First-principles data

At the r2SCAN+rVV10 level, a C atom (bonded to 3 H and Al; one of 4 alike) of intact adsorbed [AlMe2Cl]2 on α-cristobalite SiO2(101) with 4.9 single silanols per nm² (coverage 0.61 per nm²) (remark: partly dissociated, with a bond stretched by over 18%) shows a bond length C-H of 1.09 Å, a bond length C-Al of 1.94 Å and a height above the adsorbate-free surface's top heavy atom of 4.3 Å.
According to r2SCAN+rVV10, a C atom (in C3H7O; bonded to 3 H and C; one of 2 alike) of reacted Ti(OiPr)4 (split into C9H21O3Ti (on O and Zr) and C3H7O (on Zr)) on clean (-111)-oriented monoclinic ZrO2 surface (coverage 0.56 per nm²) (remark: other products may be lower) has a bond length C-H of 1.09 Å, a bond length C-C of 1.52 Å and a height above the adsorbate-free surface's top heavy atom of 2.6 Å.
At the r2SCAN+rVV10 level, a C atom (bonded to 2 H, N and C; one of 2 alike) of intact adsorbed trimethyl(pyrrolidino)silane on hydroxylated anatase TiO2(001), with 4.7 terminal OH per nm² (coverage 0.78 per nm²) (remark: the real surface's full reconstruction is left out; at best metastable, as a reacted form is lower) shows a bond length C-H of 1.09 Å, a bond length C-N of 1.51 Å, a bond length C-C of 1.52 Å and a height above the adsorbate-free surface's top heavy atom of 1.1 Å.
At the r2SCAN+rVV10 level, a C atom (in C5H7O2; bonded to H and 2 C) of reacted acetylacetone (enol) (split into C5H7O2 (on Al) and H (on O)) on hydroxylated α-Al2O3(1-102), with 4.1 terminal OH and 4.1 bridging OH per nm² (coverage 0.82 per nm²) (remark: other products may be lower) shows a bond length C-H of 1.08 Å, a bond length C-C of 1.42 Å and a height above the adsorbate-free surface's top heavy atom of 1.7 Å.
According to r2SCAN+rVV10, a C atom (in C4H10AlO; bonded to 3 H and C; one of 2 alike) of the adsorbed product of the step AlMe2(OiPr) → AlMe(OiPr)* + Me* on clean TiN(100) surface (coverage 0.86 per nm²) (remark: the program warned about the relaxation's electronic state; the product may have lower forms) has a bond length C-H of 1.09 Å, a bond length C-C of 1.52 Å and a height above the adsorbate-free surface's top heavy atom of 4.3 Å.
According to r2SCAN+rVV10, a C atom (in C2H5O; bonded to 3 H and C) of reacted EtOH (split into C2H5O (on Ta) and H (on Ta)) on bare θ-TaN(0001), ending in Ta (coverage 1.12 per nm²) (remark: the surface is metastable, as it has a lower form; other products may be lower) has a bond length C-H of 1.09 Å, a bond length C-C of 1.50 Å and a height above the adsorbate-free surface's top heavy atom of 3.5 Å.
According to r2SCAN+rVV10, a C atom (bonded to 2 H, O and C) of intact adsorbed EtOH on a-Ta2O5 (4.7 OH/nm²) (coverage 0.79 per nm²) (remark: one small patch, and a learned potential made the glass; the surface is metastable, as it has a lower form) has a bond length C-H of 1.09 Å, a bond length C-O of 1.46 Å, a bond length C-C of 1.51 Å and a height above the adsorbate-free surface's top heavy atom of -0.2 Å.
At the r2SCAN+rVV10 level, a C atom (in C8H19N2OW; bonded to 3 H and C; one of 6 alike) of the adsorbed product of the step O-W(NtBu)2(NMe2)* + H2O → O-W(NtBu)2(OH)* + HNMe2 (earlier: W(NtBu)2(NMe2)2 binds at O-H and loses NMe2 as HNMe2) on amorphous InGaZnO4 with 6.9 OH per nm² (coverage 0.86 per nm²) (remark: one small patch, and a learned potential made the glass; the surface is metastable, as it has a lower form; the product may have lower forms) shows a bond length C-H of 1.09 Å, a bond length C-C of 1.53 Å and a height above the adsorbate-free surface's top heavy atom of 2.4 Å.